First-principles data

With DFT (r2SCAN), we obtain for BaZn3O4 in Cmcm an energy of formation of -1.91 eV/atom. With DFT (r2SCAN), we obtain for GaAl4P5 in R3m an electronic permittivity by r2SCAN of 7.76. With DFT (r2SCAN), we obtain for KMgP7 in P212121 a change of the mean refractive index with pressure of 79.35 10⁻³ per GPa, a largest stress-optic coefficient of 48.77 per TPa, a largest acousto-optic figure of merit for longitudinal sound of 119.53 10⁻¹⁵ s³/kg and a largest Brillouin figure n⁷p²/ρv of 2819.8 10⁻⁹ m² s/kg. Calculations on BeGeN2 in Pmc21 (temperature: 300) with DFT (r2SCAN) yield a lattice thermal conductivity in its best direction at 300 K by the Boltzmann equation in r2SCAN of 127.69 W/(m K), a mean lattice thermal conductivity with one isotope of each element at 300 K by the Boltzmann equation in r2SCAN of 109.07 W/(m K), a share of the heat-carrying phonons' scattering that is by four-phonon collisions at 300 K by the Boltzmann equation in r2SCAN of 1.5 %, a free path beyond which half of the heat is carried at 300 K by the Boltzmann equation in r2SCAN of 196.1 nm, a lattice thermal conductivity along a at 300 K by the Boltzmann equation in r2SCAN of 127.69 W/(m K) and a lattice thermal conductivity along b at 300 K by the Boltzmann equation in r2SCAN of 65.21 W/(m K). Calculations on CsCu2NbTe4 in Ama2 with r2SCAN+rVV10 yield a density of 5.61 g/cm³, an energy above competing phases of -15 meV/atom and a cohesive energy of 3.82 eV/atom. With DFT (r2SCAN), we obtain for Fe3Co2Ir3 in P4/mmm an energy above competing phases of 64 meV/atom and a states at Fermi level of 0.61 per eV per atom. Calculations on Ca2YS3 in P-3m1 with r2SCAN+rVV10 yield a net moment of 0.00 μB/atom. With DFT (r2SCAN), we obtain for Sr3CaAl2Ir2SbAsO6 in Pc an energy of formation of -2.38 eV/atom.